Computed values

SrCdOsO4 (space group #107) by GGA-PBEsol → average volume per atom 13.2 Å^3/atom
SnSi3O8 (space group #10), +1.5% uniaxial strain along [001] by r²SCAN → average volume per atom 8.9 Å^3/atom
Si4GeSn3 (space group #3) by TPSS → average volume per atom 26.0 Å^3/atom
SnHfSiO6 (space group #3), -1% biaxial strain in the (001) plane by MACE-MPA-0 (machine-learned potential) → average volume per atom 20.0 Å^3/atom